Computed values

M'-YTaO$_{4}$ / r²SCAN / min. NN distance for Ta: 1.873 Å